zircon-type HfSiO4, interstitial Cu (Cu_i) diffusion, path: the lowest for long-range travel along one line, charge +2 by HSE06 (remark: not checked against measurements) => migration barrier 0.32 eV, migration volume (positive if pressure raises the barrier) 0.9 Å³
Hf(NMe2)4/Rh(111), coverage 1.01 × 10¹⁴ cm⁻², molecular state by rev-vdW-DF2 (remark: the same calculation in r2SCAN+rVV10 missed its lab check) => adsorption energy (negative if bound) -3.37 eV
the gas-phase silylation SiBr4 + Si2H6 → SiH3SiBr3 + SiH3Br by transition-state theory with Eckart tunneling on r2SCAN-D4//ωB97X-D3(BJ) (remark: not checked against measurements) => log10 of the rate constant in cm³ molecule⁻¹ s⁻¹ (100 °C, high-pressure limit) -48.7, log10 of the rate constant in cm³ molecule⁻¹ s⁻¹ (200 °C, high-pressure limit) -41.3, log10 of the rate constant in cm³ molecule⁻¹ s⁻¹ (300 °C, high-pressure limit) -36.5, log10 of the rate constant in cm³ molecule⁻¹ s⁻¹ (400 °C, high-pressure limit) -33.1
SiH3(NMe2) on the adsorbate-free Pt(111) surface, coverage 0.94 per nm², reacted: split into SiC2H6N (on Pt) and 3 × H (on Pt), 3 Si-H bonds opened by rev-vdW-DF2 (remark: the same calculation in r2SCAN+rVV10 missed its lab check) => reactive adsorption energy from the gas (negative if exothermic) -4.00 eV